DFT results

PBE run on Ir2GeSi (P21), +1.5% biaxial strain in the (001) plane (remark: doubtful) finished: electronic density of states near the Fermi level (within about 0.2 eV) = 0.128 states/eV per atom
WC+SOC run on AgLi2Ge (Fm-3m, no. 225) finished: electronic density of states near the Fermi level (within about 0.2 eV) = 0.297 states/eV per atom, avg. Fermi velocity vF = 9.889 10⁵ m/s
PBEsol run on InAuTe2 (R-3m, no. 166) finished: electronic density of states near the Fermi level (within about 0.2 eV) = 0.552 states/eV per atom, avg. Fermi velocity vF = 7.934 10⁵ m/s
PBE run on MgHgPtGd (F-43m, no. 216), fixed GdPtHgCd cell finished: electronic density of states near the Fermi level (within about 0.2 eV) = 0.631 states/eV per atom, avg. Fermi velocity vF = 6.508 10⁵ m/s, degree of spin polarisation around EF = -6.39 %, maximum spin magnetic moment on a single atom = 6.807 μ_B
PBEsol run on Fe2Co5Ni (P4/mmm), -2% uniaxial strain along [001] finished: electronic density of states near the Fermi level (within about 0.2 eV) = 1.125 states/eV per atom, degree of spin polarisation around EF = -58.09 %, maximum spin magnetic moment on a single atom = 2.333 μ_B, strain energy = 2.571 meV atom⁻¹, stress along the uniaxial loading direction (positive for tension) = -3.448 GPa
PBE run on TiNb3 (P2/m), on the lattice of HfNb3 finished: electronic density of states near the Fermi level (within about 0.2 eV) = 1.633 states/eV per atom
revPBE run on TaN (P6_3/mmc, no. 194) finished: electronic density of states near the Fermi level (within about 0.2 eV) = 0.259 states/eV per atom, avg. Fermi velocity vF = 4.788 10⁵ m/s
r²SCAN run on SnHg4SeTe4 (R3m, no. 160) (remark: doubtful) finished: electronic density of states near the Fermi level (within about 0.2 eV) = 0.324 states/eV per atom